Simulation summary

C₂₂H₄₀N₁₀O₈ in P1̄, triclinic by r2SCAN+rVV10 => formation energy -0.38 eV/atom
La₂Au₃Zn₆ in P6̄2m, hexagonal by r2SCAN meta-GGA => electrons per atom (filled shells, Zn 3d) 10, band centre from the Fermi level (filled shells, Zn 3d) -7.52 eV
Cs2NaAlCl6 in Fm-3m by r2SCAN+rVV10 => energy above hull 0.0 meV/atom, cohesive energy 3.63 eV/atom, density 3.32 g/cm³
BaLaO2Cl in P4mm by r2SCAN+rVV10 => hole mass (in the ab plane) 3.2 m_e
Zr₃ZnAl in Cmcm, orthorhombic by r2SCAN meta-GGA => reflectance (450 nm) 58 %, reflectance (550 nm) 61 %, reflectance (633 nm) 58 %, reflectance (650 nm) 58 %
C₂₂H₁₆F₆O₂S₂ in P1̄, triclinic by r2SCAN+rVV10 => electron density of states mass 2.8 m_e, effective density of conduction states at 300 K 1.2e+20 per cm³, distance to the next conduction band 0.76 eV, hole mass 5.9 m_e, hole density of states mass 7.9 m_e, effective density of valence states at 300 K 5.6e+20 per cm³
Co₂RuAl₃ in P4/mmm, tetragonal by r2SCAN meta-GGA => plasma frequency 4.24 eV, rms Fermi velocity 5.45 ×10⁵ m/s, resistivity times mean free path 15.8 ×10⁻¹⁶ Ω m², lowest plasma frequency 3.94 eV, highest plasma frequency 4.38 eV, resistivity times mean free path along best axis 14.6 ×10⁻¹⁶ Ω m²
Ag₅Zn₂Al₄ in C2/m, monoclinic by r2SCAN meta-GGA => elastic constant (C44) 23.8 GPa, elastic constant (C55) 48.9 GPa, elastic constant (C66) 31.9 GPa, elastic constant (C15) -3.7 GPa, elastic constant (C25) 0.1 GPa, elastic constant (C35) -2.9 GPa
Cs₃NaCu₂Cl₆ in P3̄m1, trigonal by r2SCAN+rVV10 => electron mass (in the ab plane) 0.59 m_e, electron mass (along c) 0.68 m_e
Sr6AlSi2 in C2/m by r2SCAN meta-GGA => nearest neighbours (Si–Si) 2.41 Å, nearest neighbours (Al–Si) 2.74 Å, nearest neighbours (Sr–Si) 3.12 Å, nearest neighbours (Sr–Al) 3.38 Å
BaPuN₂ in P6₃/mmc, hexagonal by r2SCAN meta-GGA => electrons per atom (filled shells, Ba 5p) 5.9, band centre from the Fermi level (filled shells, Ba 5p) -13.26 eV, electrons per atom (filled shells, Pu 6d) 1.7, band centre from the Fermi level (filled shells, Pu 6d) -2.67 eV, electrons per atom (filled shells, Pu 5f) 5.0, band centre from the Fermi level (filled shells, Pu 5f) -1.23 eV
Au₄InAl in C2/m, monoclinic by r2SCAN meta-GGA => quadrupole coupling size (Al) 7.36 MHz, highest NQR line (Al) 2.20 MHz